DFT results

- ScAlN2 (space group R-3m), pressurized to 7.5 GPa: PBE0 volume 9.5 Å³ per atom
- MgZn2Ge3 (space group Cmmm): PET-OMat-S (machine-learned potential) (remark: doubtful: it relaxed to a cell whose proportions differ from the given one's by over 8%) volume 18.4 Å³ per atom